Q: What does r2SCAN+rVV10 give for Pd2BaAs (I4_1/amd, no. 141)?
A: The first-neighbor distance r(Pd–As) is 2.41 Å and the first-neighbor distance r(Ba–Pd) is 3.52 Å.

Task: estimate the r2SCAN result for La2B3C2 (Cmmm).
Answer: Re ε_r at 633 nm wavelength 1.5 and imaginary permittivity ε″ at 633 nm 10

Task: estimate the r2SCAN result for BaPd3Zn9 (C2/m).
Answer: reflectance at a wavelength of 450 nm 56 %, reflectance at a wavelength of 550 nm 64 %, reflectance at a wavelength of 633 nm 68 % and reflectance at a wavelength of 650 nm 69 %

Task: estimate the r2SCAN result for Pd2RhCr (P4/mmm, no. 123).
Answer: CIE L* 85, CIE 1976 a* coordinate 3, CIELAB b* 3 and CIELAB chroma 5

Q: What does r2SCAN+rVV10 give for NaLuTe2 (P-3m1)?
A: The ab-plane effective electron mass is 0.42 mₑ and the electron effective mass along the c axis is 5.1 mₑ.

Task: estimate the r2SCAN result for Al4AuCu3Y2 (P-4m2, no. 115).
Answer: mean Y Bader volume 16.1 Å3, mean Cu Bader volume 23.8 Å3, mean Au Bader volume 29.3 Å3 and mean Al Bader volume 10.8 Å3

Task: estimate the r2SCAN result for In4CuSc5 (P4/mmm, no. 123).
Answer: compression modulus 76 GPa

Task: estimate the r2SCAN result for PbHg4Ce (P6/mmm, no. 191).
Answer: absolute value of the spin moment μ_S at the Ce site (SOC included) 1.05 μ_B and total spin magnetic moment with spin-orbit coupling 1.15 μB per formula unit

Task: estimate the r2SCAN result for AlZn4Au3Y2 (P-4m2, no. 115).
Answer: modulus of rigidity (G) 22.2 GPa, modulus of elasticity in tension 62.2 GPa, Poisson ratio 0.40, mass per unit volume 9.31 g cm⁻³, bulk modulus B 99.3 GPa and universal anisotropy 3.8

Q: What does r2SCAN give for NbIr4Zn3 (P4/mmm)?
A: The plasma energy is 4.65 eV, the v_F,rms is 7.65 ×10⁵ m/s, the figure of merit ρ_0λ is 17.9 ×10⁻¹⁶ Ω m², the minimum plasma frequency is 4.38 eV, the largest principal plasma frequency is 5.14 eV and the resistivity–mean free path product along the best axis is 14.5 ×10⁻¹⁶ Ω m².

Q: What does r2SCAN give for Ni5Sb (Cmmm)?
A: The mean Ni Bader volume is 11.1 Å3 and the mean Sb Bader volume is 15.9 Å3.

Task: estimate the r2SCAN result for Al4Ni2Sc3 (P-6, no. 174).
Answer: Sc 3d orbital occupancy per atom 1.9, scandium 3d band centre (filled states only, Fermi level at zero) -1.93 eV, Ni 3d orbital occupancy per atom 8.9, nickel 3d band centre (filled states only, Fermi level at zero) -2.21 eV, Al 3p orbital occupancy per atom 2.4 and aluminum 3p band centre (filled states only, Fermi level at zero) -2.87 eV